Calculated properties

At the r2SCAN+rVV10 level, the reaction Si-O + HCl → Si-Cl + H-O of one molecule with one Si-O bond in bridged organosilica glass (SiCOH) with 25% CH2 and 75% O bridges (simulated as Si32C16O48H32) (at one 1.62 Å bond picked as typical, with the attacked Si bonded to 4 O, and the leaving O to 2 Si at an angle of 144° to the bond) (remark: barely checked against measurements; the glass is a bond-switching model; probably about 0.2 eV too low, to judge by coupled cluster on molecules; the attacked bond doesn't fully break) shows an E_TS (vs. free gas + empty glass) of 1.41 eV and an activation energy relative to the molecule's lowest-energy state next to the bond of 1.76 eV.
According to rev-vdW-DF2, dissociation of adsorbed AlH2(CH3) into adsorbed AlH(CH3) and an adsorbed H atom on Al-terminated γ-TiAl(110) (remark: this method missed its lab check) has a reaction barrier measured from the adsorbed reactant of 0.01 eV and a transition-state energy relative to the gas-phase reactant of -2.02 eV.